Simulation summary

1. Al_Si at the coincidence-site interface between C54 TiSi$_{2}$(001) and WC-structure TaN(0001) terminated by Ta, solute coverage of one atom per 1.38 nm², surface unit cells matched 7:19, relative rotation 4.2°, -1.2% and -1.8% strain on TaN, a < b < c setting: RPBE (remark: not checked against measurements; an idealized interface, with no sites tried inside the TaN) min E$_{seg}$ vs. substitutional solute in bulk TiSi$_{2}$ (E$_{seg}$ < 0: segregation favored) -0.25 eV
2. Ta substitution for Ti at the (113) TB of C54 TiSi$_{2}$, one impurity atom per 0.72 nm², a being the shortest cell edge and c the longest: RPBE (remark: not checked against measurements) min E$_{seg}$ vs. substitutional solute in bulk TiSi$_{2}$ (E$_{seg}$ < 0: segregation favored) 0.11 eV